{"compound": "ordered Hf0.5Zr0.5O2", "space_group": "Pc", "system": "defect pair of Y at the Zr position and Sc at the Hf position (YZr–ScHf), polar orthorhombic phase, Hf and Zr in alternate (001) planes, charge -1, spin 1/2, about C1 symmetry, nucleus: O with 1 Sc at 2.12 Å, 1 Hf at 2.17 Å and 1 Y at 2.37 Å, with the most spin", "method": "HSE06 hybrid DFT", "remark": "this charge is never the stable one", "principal component of A(¹⁷O) with the smallest absolute value [MHz]": 69.8, "intermediate-magnitude principal value of the ¹⁷O hyperfine tensor [MHz]": 70.8, "¹⁷O principal hyperfine coupling constant (largest in magnitude) [MHz]": -280, "core-polarization contribution to the ¹⁷O isotropic hyperfine coupling constant [MHz]": 99.8}
{"compound": "monoclinic hafnium oxide", "space_group": "P21/c", "system": "defect pair of W at the Hf position and Mg at the Hf position (WHf–MgHf), charge +1, spin 1/2, about C1 symmetry, nucleus: O with 3 Hf at 2.03 to 2.14 Å, 2.79 Å from the atom with the most spin", "method": "HSE06 hybrid DFT", "remark": "this charge is never the stable one", "principal component of A(¹⁷O) with the smallest absolute value [MHz]": -0.34, "intermediate-magnitude principal value of the ¹⁷O hyperfine tensor [MHz]": -0.66, "¹⁷O principal hyperfine coupling constant (largest in magnitude) [MHz]": -20.5, "core-polarization contribution to the ¹⁷O isotropic hyperfine coupling constant [MHz]": 5.46}
{"compound": "bixbyite yttrium oxide", "system": "defect pair of Zr at the Y position and F at the O position (ZrY–FO), charge -1, spin 1/2, on the Y site with 6 O at a mean 2.28 Å, about C1 symmetry, nucleus: O with 4 Y at 2.23 to 2.28 Å, 4.06 Å from the atom with the most spin", "method": "HSE06 hybrid DFT", "principal component of A(¹⁷O) with the smallest absolute value [MHz]": -10.7, "intermediate-magnitude principal value of the ¹⁷O hyperfine tensor [MHz]": -11.1, "¹⁷O principal hyperfine coupling constant (largest in magnitude) [MHz]": -20.8, "core-polarization contribution to the ¹⁷O isotropic hyperfine coupling constant [MHz]": 2.09}
{"compound": "monoclinic zirconia", "system": "defect pair of an O vacancy and Sc at the Zr position (VO–ScZr), charge +2, spin 1/2, on the O site with 3 Zr at a mean 2.09 Å, about C1 symmetry, nucleus: O with 3 Zr at 2.05 to 2.22 Å, 2.59 Å from the atom with the most spin", "method": "HSE06 hybrid DFT", "principal component of A(¹⁷O) with the smallest absolute value [MHz]": -2.57, "intermediate-magnitude principal value of the ¹⁷O hyperfine tensor [MHz]": -3.07, "¹⁷O principal hyperfine coupling constant (largest in magnitude) [MHz]": -46.7, "core-polarization contribution to the ¹⁷O isotropic hyperfine coupling constant [MHz]": 12.4}
{"compound": "hafnon (hafnium silicate)", "system": "defect pair of Y at the Hf position and antisite Si on the Hf sublattice (YHf–SiHf), charge 0, spin 1/2, about Cs symmetry, nucleus: O with 1 Si at 1.70 Å and 1 Y at 2.50 Å, with the most spin", "method": "HSE06 hybrid DFT", "remark": "a lower, rearranged state exists", "principal component of A(¹⁷O) with the smallest absolute value [MHz]": 84.2, "intermediate-magnitude principal value of the ¹⁷O hyperfine tensor [MHz]": 85.1, "¹⁷O principal hyperfine coupling constant (largest in magnitude) [MHz]": -303, "core-polarization contribution to the ¹⁷O isotropic hyperfine coupling constant [MHz]": 108}
{"compound": "alpha-Al2O3", "space_group": "R-3c", "system": "Os on Al's site, charge 0, spin 1/2, about C3 symmetry, nucleus: O with 3 Al at 1.84 to 2.03 Å and 1 Os at 2.04 Å, 2.04 Å from the atom with the most spin, mean of 3 alike", "method": "HSE06 hybrid DFT", "principal component of A(¹⁷O) with the smallest absolute value [MHz]": 2.04, "intermediate-magnitude principal value of the ¹⁷O hyperfine tensor [MHz]": 3.11, "¹⁷O principal hyperfine coupling constant (largest in magnitude) [MHz]": -11.1, "core-polarization contribution to the ¹⁷O isotropic hyperfine coupling constant [MHz]": 2.41}
{"compound": "β-gallium oxide", "space_group": "C2/m", "system": "defect pair of Mg at the Ga position and C at the O position (MgGa–CO), charge +2, spin 1/2, on the O site with 3 Ga at a mean 1.91 Å and the Ga site with 6 O at a mean 2.00 Å, about C1 symmetry, nucleus: O with 1 C at 1.40 Å and 2 Ga at 1.95 to 2.05 Å, 1.4 Å from the atom with the most spin", "method": "HSE06 hybrid DFT", "principal component of A(¹⁷O) with the smallest absolute value [MHz]": -6.23, "intermediate-magnitude principal value of the ¹⁷O hyperfine tensor [MHz]": -8.72, "¹⁷O principal hyperfine coupling constant (largest in magnitude) [MHz]": -58.5, "core-polarization contribution to the ¹⁷O isotropic hyperfine coupling constant [MHz]": 11.8}